DFT results

formula & space group & theory & remark & maximum local moment m$_{max}$ [Bohr magnetons] & magnetic polarization J [T] & energy of the lowest non-ferromagnetic order relative to the ferromagnetic state [meV per magnetic atom] \\
\hline
Na$_2$CrCl$_4$ & #14 & r2SCAN meta-GGA & - & 3.43 & 0.00 & -3 \\
FeRh$_2$Se$_4$ & #12 & r2SCAN meta-GGA & - & 3.25 & 0.00 & -52 \\
Li3Fe2O5 & P-1 & r2SCAN+U & - & 3.92 & 0.00 & -54 \\
CsRbAgF6 & I-4m2 & r2SCAN meta-GGA & the magnetic order is undecided & 0.37 & 0.00 & -1 \\